DFT results

Task: estimate the DFT-PBEsol result for GeSiN₂O (#9).
Answer: frequency of the lowest Γ-point optical mode (negative values denote imaginary frequencies) 163.9 cm⁻¹, average electronic part of the relative permittivity 3.712 and mean long-wavelength refractive index 1.927